Computed values

Formula; Case; Functional; Remark; N_contacts/A for Sc(film)–Ti(electrode) [per nm²]; Minimum distance between Sc in the film and Ti in the electrode [Å]; Average Sc(film)–Ti(electrode) bond length [Å]
a shorted capacitor of wurtzite Al0.67Sc0.33N (0001) between Ti-ended TiN(111) electrodes; 8 cation planes thick, ordered alloy with zigzag chains of the rarer cation, rock-salt TiN strained to fit the film, single domain, with Si in place of all the outermost cations at its top interface, polarized toward the top interface, at the interface that the polarization points away from; r²SCAN+rVV10; "not checked against measurements; the electrode is strained by up to 5.6%"; 14.5; 2.69; 3.17